Task: estimate the DFT-r2SCAN result for the 197Au Mössbauer spectrum of monoclinic Ag₃Au₂Sr₂ in C2/m.
Answer: gold quadrupole splitting Δ 2.46 mm/s, zz component of the Au electric-field-gradient tensor in its principal axis system 22.6 ×10²¹ V/m² and Au-site field-gradient asymmetry parameter 0.39